At the r2SCAN + SOC level, (NH3)2·H2O (P21/c, #14) shows a valence spin splitting of 0.00 meV, a valence spin splitting coefficient α of 0.00 eV Å, a conduction spin splitting of 0.00 meV and a conduction spin splitting coefficient α of 0.00 eV Å.
At the r2SCAN + SOC level, Ga2Te2Se (Cc, #9) shows a valence spin splitting of 17 meV, a valence spin splitting coefficient α of 0.54 eV Å, a conduction spin splitting of 12 meV and a conduction spin splitting coefficient α of 0.69 eV Å.